Calculations on a free-standing rutile (P42/mnm) SnO$_2$(101) slab with 6 cation layers (1 O replaced by 2 F apiece on each surface per 27 Å² cell) with r2SCAN+rVV10 (remark: not checked against measurements) yield a diagonal component of the surface stress tensor along the 4.75 Å cell edge (tension positive) of 0.97 N/m, a surface stress f$_⊥$ (perpendicular to the 4.75 Å cell edge, positive for tension) of 1.47 N/m and an absolute shear surface stress along the 4.75 Å lattice vector of 0.01 N/m.
With r2SCAN+rVV10, we obtain for a freestanding (01-12)-oriented α-Al$_2$O$_3$ (corundum structure, R-3c) film 10 cation layers thick (indices in the a, b, c = 4.8, 4.8, 13.0 Å setting, adsorbate-free) (remark: not checked against measurements) a diagonal component of the surface stress tensor along the 4.75 Å cell edge (tension positive) of -0.09 N/m, a surface stress f$_⊥$ (perpendicular to the 4.75 Å cell edge, positive for tension) of 1.50 N/m and an absolute shear surface stress along the 4.75 Å lattice vector of 0.00 N/m.